Q: What does r²SCAN+U+rVV10 give for O1-cobalt dioxide (space group P-3m1)?
A: The bulk modulus is 78 GPa.

Q: What does r²SCAN give for the chromium manganese phosphide CrMnP (space group P-62m)?
A: The bulk modulus is 79 GPa.

Q: What does r²SCAN+rVV10 give for Bi(TeO₃)I (space group P2₁/c)?
A: The bulk modulus is 29 GPa.

Q: What does r²SCAN+rVV10 give for the calcium lanthanum bismuth oxide Ca₄La₂Bi₃O₂ (space group I4/mmm)?
A: The bulk modulus is 55 GPa.

Q: What does r²SCAN+rVV10 give for YbBr2 (space group Pbca)?
A: The bulk modulus is 33 GPa.

Task: estimate the r²SCAN result for Co₂PdSn₄ intermetallic (space group R-3m).
Answer: bulk modulus 106 GPa

Q: What does r²SCAN give for Ba₂CaMgAl₂F₁₄ (space group C2/c)?
A: The bulk modulus is 73 GPa.

Task: estimate the r²SCAN+rVV10 result for C₁₆H₁₃N₃ (space group P-1).
Answer: bulk modulus 13 GPa